formula & symmetry & case & theory & remark & magnetic moment per atom [μB/atom] & lab value \\
\hline
Ta$_{2}$WFe & No. 123 & collinear AFM, moments changing sign from one (100) plane to the next & r2SCAN meta-GGA & - & 0.00 & - \\
NiAl2 & Fm-3m & on the lattice of PdAl2 & DFT-LDA & - & 0.00 & - \\
Ba$_{2}$WCuO$_{6}$ & No. 139 & ε$_{biax}$ = +2% in the (001) plane & HSE06 hybrid DFT & - & 0.10 & - \\
Cs$_{4}$IrS$_{4}$ & No. 12 & - & TASK & not the ground state & 0.33 & - \\
MnCoSn2 & P6/mmm & spins up-up-down & v2-sregTM & - & 0.16 & - \\
TaFePt$_{2}$ & No. 139 & ↑↑↓ & TM & - & 0.19 & - \\
TiNbCo$_{4}$Ag$_{2}$ & No. 115 & - & TM & - & 0.10 & - \\
Rb$_{2}$MnFeC$_{6}$N$_{6}$ & No. 225 & cell parameters taken from Cs$_{2}$MnFeC$_{6}$N$_{6}$ & DFT (PBEsol) & - & 0.06 & - \\
Bi$_{2}$FeScO$_{6}$ & No. 123 & cell parameters taken from Bi$_{2}$FeAlO$_{6}$ & SCAN & - & 0.10 & - \\
Mn$_{3}$Fe$_{3}$Co$_{2}$Ni$_{2}$ & No. 99 & -2.25% biaxial strain in (001), no Poisson relaxation & SOGGA & doubtful & 0.66 & - \\
Mn$_{2}$FePd$_{9}$ & No. 164 & - & rVV10 & - & 1.14 & - \\
CrAuTe$_{4}$ & No. 10 & - & r2SCAN meta-GGA & - & 0.00 & - \\
Co$_{3}$Ni$_{5}$Si$_{4}$ & No. 156 & - & BEEF-vdW & doubtful & 0.05 & - \\
CrPd$_{9}$Au$_{2}$ & No. 139 & I4/mmm atomic arrangement with 56% mixed pairs & DFT (PBEsol) & doubtful & 0.24 & - \\
HfTa$_{2}$Fe$_{3}$ & No. 123 & cell parameters taken from NbTa$_{2}$Fe$_{3}$ & DFT-LDA & - & 0.29 & - \\
CoPd$_{3}$ & No. 65 & - & DFT-LDA & - & 0.75 & CoPd3 (phase not stated): saturation moment per atom 0.84 μB \\
Co$_{2}$Al & No. 194 & - & PBEsol+SOC & - & 0.63 & - \\
NbCo$_{3}$ & No. 139 & at 6 gigapascals & DFT (PBEsol) & - & 0.43 & NbCo3 (C15, Fd-3m) at ambient pressure: saturation moment per atom 0.128 μB \\
Fe$_{2}$CoNiB$_{4}$ & No. 6 & Amm2 site ordering & r2SCAN meta-GGA & - & 0.26 & - \\
Rh$_{4}$Co$_{5}$Ni & No. 187 & under uniaxial strain of +3% in the [11$\bar{2}$0] direction, other dimensions fixed & BEEF-vdW & - & 1.09 & - \\
Mo$_{3}$Fe$_{2}$ & No. 123 & - & BLYP & - & 0.73 & - \\
CrIn & No. 227 & - & mBEEF & - & 0.00 & - \\
NpAsS & P4/nmm & - & DFT-LDA & - & 1.19 & - \\
CrAsSe & Pca21 & spins 90° spiral & HSE06 hybrid DFT & - & 0.00 & - \\